With MACE-MPA-0 (machine-learned potential), we obtain for TiMoPt₄ (Pmmm) (remark: without LO-TO splitting) a top optical phonon of 223 cm⁻¹.